Computed values

bare Rh(111), surface Rh atom (bonded to H and 9 Rh, and to C of the adsorbate; 0.1 Å above the adsorbate-free surface's top heavy atom; one of 2 alike) beside the adsorbed product of the step Me* → CH2* + H* (earlier: Me is adsorbed alone), coverage 1.01 per nm² | r2SCAN+rVV10 (remark: the product may have lower forms) | bond distance R(Rh–H) 1.82 Å | length of the shortest rhodium–rhodium bond 2.67 Å | upper end of the Rh–Rh bond-length range 2.77 Å | distance from surface Rh to the bonded C atom of the adsorbate 2.01 Å